1. amorphous InGaZnO₄ generated with a cooling rate of 3 K/ps, O atom (bonded to 2 In and 2 Ga at 1.85 to 2.45 Å), defect-free quenched configuration #1: LAK on r2SCAN geometries (remark: such values missed their lab check; a learned potential made the glass) ¹⁷O NMR quadrupolar coupling parameter C_Q 3.24 MHz